Calculated properties

DFT (PBEsol) run on rutile TiO2 with 1 Ti replaced by V and 1 O by N in a supercell of 16 formula units, lowest-energy configuration found, relaxed to zero stress, space group Cm, parent rutile axes with a ≤ b (remark: the same calculation in PBEsol on the r2SCAN+rVV10 structure missed its lab check) finished: ε∞ along a = 7.43, high-frequency dielectric constant along b = 7.43, high-frequency relative permittivity parallel to the c axis = 8.73
HSE06 ΔSCF on r2SCAN+rVV10 geometries run on (0001) face of hexagonal-phase La2O3 after hydroxylation, with OH at an areal density of 10.0 nm⁻², C atom (in C2H6AlO; bonded to 2 H, C and Al) of the adsorbed product of the step O-AlEt2* + H2O → O-AlEt(OH)* + C2H6 (earlier: AlEt3 monomer binds at O-H and loses Et as C2H6), 0.83 nm⁻² coverage (remark: not checked against measurements; one of several forms of this termination; the surface is metastable, as it has a lower form; the product may have lower forms; a little less sure, as it converged slowly) finished: carbon 1s core-electron binding energy shift (ΔCEBE) from C bonded to 2 H, C and Al in an isolated Al(C₂H₅)₃ molecule = -1.49 eV
LAK on r2SCAN geometries run on low-density amorphous InGaZnO4 (4.75 g/cm³), O atom (bonded to 2 In and 1 Zn; 3.82 Å from the defect) at interstitial H (charge -1; as a hydroxyl; nearest metals In at 2.5 Å, Zn at 2.7 Å, Zn at 2.7 Å, In at 3.6 Å and Ga at 3.6 Å) (remark: such values missed their lab check; a learned potential made the glass; metals trap two of the electrons, and in HSE06 such forms are almost never as stable as charge +1) finished: ¹⁷O QCC (C_Q) = 3.78 MHz
ωB97M-V/SMD//B3LYP-D4 run on cleavage of the Al–O bond by aqueous HF2⁻ in the AlF2(H2O)-OAl(OH)2(H2O) cluster model of Al2O3, 3 extra explicit H2O, [etchant] = 1 M, incoming ligand coordinates to the metal first (remark: this method missed its lab check; the metal has fewer neighbors than in many solids, so may react far more easily than its film; the metal may hold too few waters; ωB97M-V's barriers on metals are below measured ones; forms with a further bridge, which can be much lower, were left out) finished: maximum Gibbs energy rise from the reactants or any minimum to a later transition state at 25 °C = 37.5 kJ mol⁻¹, log10 of the Eyring rate constant per bond (s⁻¹) at 25 °C and 1 M etchant = 6.2
RPBE//rev-vdW-DF2 run on surface reaction SiHCl3* → SiHCl2* + Cl* on the silicon-terminated (111) face of C54-phase TiSi2 at an initial N(CH3)2 coverage of 3.7 per nm², slab cell with a surface area of 1.36 nm² (remark: not checked against measurements; the layer rearranges into a higher form than its reference, and a lower one may exist) finished: energy of reaction with all species adsorbed separately = 0.61 eV
r2SCAN meta-GGA run on body-centered cubic tungsten, vacancy-assisted diffusion of substitutional zirconium on tungsten sites, path: the lowest for long-range travel (remark: the same calculation in PBEsol missed its lab check) finished: ΔVm (> 0 if the migration barrier rises under compression) = 0.7 Å^3, lowest slope of migration energy vs. tensile biaxial strain in the (110) plane among hop orientations = -76 meV/%, highest slope of migration energy vs. tensile biaxial strain in the (110) plane among hop orientations = 57 meV/%, lower limit over orientations of the slope of hopping barrier versus tensile strain, uniaxial loading along [100] = -11 meV/%, (∂Em/∂ε)_max over orientations, uniaxial stress along [100], tension positive = 3 meV/%
HSE06 on r2SCAN geometries run on amorphous oxide with a metal composition of In:Ga:Zn = 4:1:1, O atom (neighbours Ga at 1.88 Å (which has 4 O), Ga at 1.96 Å (4 O), Zn at 2.15 Å (3 O), In at 2.16 Å (5 O); 2.33 Å from the defect) at an O vacancy (charge 0; the missing O was bonded to 2 In, 1 Ga and 1 Zn; nearest metals Zn at 1.7 Å, Ga at 2.0 Å, In at 2.4 Å, In at 2.6 Å and Ga at 3.2 Å) (remark: such values missed their lab check; a learned potential made the glass) finished: ¹⁷O QCC (C_Q) = 2.76 MHz, quadrupolar asymmetry = 0.34
r2SCAN+rVV10 run on Ge(100)-(2×1) fully covered by OH–Ge–Ge–H dimers, all oriented the same way within the row, etch step (*Ge)2(*GeH)Ge(OH) + HF(g) + HF(g) → (*Ge)2(*GeH)GeF + HF(g) + H2O(g) (HF replacing OH, with a second HF as the proton's relay), at the Ge that loses its 1.80 Å bond, starting from O at 1.80 Å and Ge at 2.44, 2.45, 2.52 Å, 1.28 nm² surface cell (remark: its k-points omit Γ, so the gap may be too wide) finished: highest occupied level of the slab relative to the vacuum level before reaction = -5.08 eV, slab LUMO energy vs. vacuum before the reaction step = -3.68 eV, vacuum-aligned highest occupied level of the product slab, free of gaseous products = -5.33 eV
B3LYP-D4/C-PCM run on second reaction intermediate of Si-Ge bond breaking in the wet etching of SiGe by aqueous HF2⁻ (cluster model Si(GeH3)(OH)2-GeH3), 4 further explicit waters, etchant at 1 mol/L, associative path; at this point: with the bond broken and a new group on the center finished: interatomic distance r(Si-Ge) for the bond to the departing group = 4.258 Å, d(Si–F) of the new bond = 1.631 Å, bond angle between the newly attached and departing groups = 81 °
r2SCAN meta-GGA run on amorphous oxide with a metal composition of In:Ga:Zn = 10:1:1, H atom (neighbours In at 1.86 Å (which has 3 O), In at 2.07 Å (5 O); nearest O at 2.54 and 2.64 Å) at an O vacancy with one H 2.5 Å away (charge -1; as H on metal; the missing O was bonded to 2 In and 1 Ga; the metals nearest to the vacant site are In at 1.4 Å, Ga at 1.6 Å, In at 2.2 Å, In at 3.2 Å and In at 3.5 Å) (remark: such values missed their lab check, which had only other elements; a learned potential made the glass; metals trap two of the electrons, and in HSE06 such forms are almost never as stable as charge +1) finished: nuclear quadrupole coupling constant C_Q of ²H = 0.036 MHz, quadrupolar asymmetry = 0.67
optB88-vdW//rev-vdW-DF2 run on Si2H6* splitting into 2 SiH3* on Si-terminated CoSi2(111) precovered with 9.9 Cl per nm², slab cell with a surface area of 1.12 nm² (remark: the same calculation in rev-vdW-DF2 missed its lab check on clean surfaces' barriers; the surface itself rearranges; the layer rearranges into a lower form than its reference; an adsorbed state may be short-lived; the layer has a lower arrangement that the search missed; the layer rearranges into a higher form than its reference, and a lower one may exist; may include a further rebuilding of the surface; no saddle, and the path may rise further) finished: ΔE from the separately adsorbed products to the top of the proposed path = 2.92 eV
HSE06 ΔSCF on r2SCAN+rVV10 geometries run on pristine p(2×2)-reconstructed Si(100) with buckled dimers, C atom (bonded to 3 H and Pt; C-Pt 2.05 Å) of intact adsorbed Pt(MeCp)Me3, 0.85 nm⁻² coverage (remark: its lab check passed, but had no case like this; partly dissociated, with a bond stretched by over 18%; at best metastable, as a reacted form is lower) finished: C 1s binding energy (referenced to the vacuum level of the adsorbate-free surface, calibrated to one measured line) = 288.74 eV
r2SCAN meta-GGA run on amorphous oxide with a metal composition of In:Ga:Zn = 1:3:2, Ga atom (bonded to 4 O; 3.47 Å from the defect) at an O vacancy (charge 0; the missing O was bonded to 2 In and 1 Ga; nearest metals In at 1.3 Å, In at 1.8 Å, Ga at 2.9 Å, Zn at 3.3 Å and Zn at 3.5 Å) (remark: such values missed their lab check; a learned potential made the glass) finished: ⁷¹Ga quadrupole coupling C_Q (eQV_zz/h) = 9.6 MHz, quadrupolar asymmetry = 0.35
r2SCAN meta-GGA run on amorphous oxide with a metal composition of In:Ga:Zn = 3:2:1, In atom (bonded to 5 O; 3.69 Å from the defect) at an O vacancy holding two H (charge +2; as one H on metal and a hydroxyl; the missing O was bonded to 3 In and 1 Ga; nearest metals In at 2.1 Å, In at 2.2 Å, Ga at 2.4 Å, In at 2.4 Å and Ga at 3.7 Å) (remark: not checked against measurements; a learned potential made the glass; without the cell's charged background, about 0.2 eV higher per unit of positive charge; with the core hole its sign may differ) finished: In 1s XPS binding energy shift (initial-state approximation) referenced to the mean of all In sites in the defect-free film = 0.38 eV, In 1s binding energy shift in the initial-state approximation, relative to the same atom without the defect = 0.12 eV
r2SCAN on r2SCAN+rVV10 geometries run on a-Al2O3 (7.2 OH/nm²), O atom (bonded to C and Si, and to Al of the surface) of intact adsorbed Si(OEt)4, 0.45 nm⁻² coverage (remark: one small patch, and a learned potential made the glass; the surface is metastable, as it has a lower form) finished: net Bader charge of the oxygen atom in the ground state = -1.42 e, final-state Bader charge of O, including the core-hole charge = -0.82 e, adsorbate Bader electron gain in the core-hole state (overstates charge transfer) = 0.10
RPBE//r2SCAN+rVV10 run on initially clean Au(111) after adsorption of 4.6 O atoms per nm², removal of one surface atom as Au(g), 0.87 nm² slab cell (remark: not checked against measurements; a rebuilt layer, which a real surface needn't reach; an upper bound) finished: ΔE_removal at the most favorable site found, with any ligands drawn from the surface = 2.46 eV
r2SCAN meta-GGA run on m-hafnium dioxide, F_i-Ba_Hf complex, charge state -1, at the O site coordinated by 3 Hf at 2.04–2.14 Å (remark: such values missed their lab check, which had only other elements) finished: initial-state ΔBE(Hf 4f) vs. defect-free crystal (single atom at r = 2.4 Å from defect center) = 0.12 eV, initial-state ΔBE(Hf 4f) vs. defect-free crystal (single atom at r = 2.7 Å from defect center) = 0.05 eV
r2SCAN meta-GGA run on amorphous oxide with a metal composition of In:Ga:Zn = 2:3:1, O atom (bonded to 2 In and 2 Zn; 3.14 Å from the defect) at an O vacancy with one H 2.5 Å away (charge -1; as H on metal; the missing O was bonded to 2 Ga and 1 Zn; the metals nearest to the vacant site are Ga at 1.4 Å, Zn at 1.6 Å, Ga at 2.9 Å, Ga at 3.4 Å and Zn at 3.4 Å) (remark: such values missed their lab check; a learned potential made the glass; metals trap two of the electrons, and in HSE06 such forms are almost never as stable as charge +1) finished: ¹⁷O QCC (C_Q) = -2.26 MHz, quadrupolar asymmetry = 0.41
r2SCAN molecular dynamics run on Cl-modified Mo(110) (1.2 Cl nm⁻² added to the bare surface), recoil ejection of MoCl from the surface, single trajectory, E_recoil = 9.083 eV, whole-group kick of MoCl (shared ligands counted) outward along the surface normal, 10 Mo-Mo + 2 Cl-Mo anchoring bonds, Mo depth 1.92 Å below the highest atom, 0.84 nm² cell at 0 K finished: net rise of the MoCl over the first 15.28 fs = 0.55 Å, net rise of the MoCl over the first 31.53 fs = 1.07 Å, net rise of the MoCl over the first 46.52 fs = 1.51 Å, net rise of the MoCl over the first 66.53 fs = 2.02 Å, net rise of the MoCl over the first 90.99 fs = 2.55 Å, net rise of the MoCl over the first 116.7 fs = 3.01 Å
HSE06-D3(BJ)//r2SCAN+rVV10 run on α-cristobalite SiO2(101) with 4.9 single silanols per nm², reaction Ta-O-H* + SiH3(NiPr2) → Ta-O-SiH3* + HNiPr2 (next cycle's ligand exchange; following O-H* + TaCl5 → O-TaCl4* + HCl and then O-TaCl4* + H2O → O-TaCl3(OH)* + HCl and then O-TaCl3(OH)* + H2O → O-TaCl2(OH)2* + HCl and then O-TaCl2(OH)2* + H2O → O-TaCl(OH)3* + HCl and then O-TaCl(OH)3* + H2O → O-Ta(OH)4* + HCl; the grafted Ta is bonded to one O and one OH of the surface), 1.63 nm² cell finished: theoretical initial band gap Eg of the thin slab with its surface states = 6.96 eV, highest occupied level of the slab relative to the vacuum level before the reaction = -8.42 eV, energy of the slab's lowest unoccupied state relative to the vacuum level before reaction = -1.46 eV, theoretical final-state band gap Eg of the thin slab (with surface states, without any gas-phase product) = 6.95 eV, vacuum-aligned highest occupied eigenvalue of the slab in the final state without any gas-phase product = -8.52 eV, lowest unoccupied energy level of the product slab with respect to vacuum, without any gaseous by-product = -1.57 eV
rev-vdW-DF2//r2SCAN+rVV10 run on (10-14) surface of NiCl2, ligand transfer Cl* + Zn(CH3)2 → CH3* + ZnCl(CH3), which hands CH3 to a top Ni atom (originally bonded to 5 Cl), 1.44 nm² slab cell (remark: not checked against measurements; its electronic state is in doubt; the product has a lower form) finished: net reaction energy including product desorption, relative to the separated reactants = 0.33 eV
binary-encounter-Bethe (BEB) theory on G0W0 levels//ωB97X-D3(BJ) run on gaseous Nb(NtBu)Cl3, name: (tert-butylimido)trichloroniobium (remark: not checked against measurements) finished: total EI cross section (100 eV) = 27.1 Å², total EI cross section (200 eV) = 21.2 Å², total EI cross section (500 eV) = 12.3 Å², total EI cross section (1000 eV) = 7.44 Å²
LC-ωPBE-D3(BJ)/SMD//B3LYP-D4 run on cleavage of the Si–O bond by HF in water for the SiF3-OSiH3 cluster model of SiO2, 4 additional explicit water molecules, 1 M etchant, associative mechanism (remark: this method missed its lab check; no saddle was found, so a constrained structure stands in for it) finished: Gibbs free energy of the first transition state (Si-F bond formation and H transfer) relative to the separated reactants at 25 °C = 27.2 kJ mol⁻¹
ωB97X-D3(BJ) run on the transition state of the gas-phase abstraction Ru(cod)(CO)3 + CH3 → Ru(cyclo[CH2CH2CHCHCH2CHCHCH])(CO)3 + CH4, doublet path; cod: 1,5-cyclooctadiene finished: breaking C–H bond length = 1.27 Å, Mayer bond index of the breaking C···H bond = 0.57, d(C–H) of the forming bond = 1.45 Å, C–H Mayer bond order (forming bond) = 0.47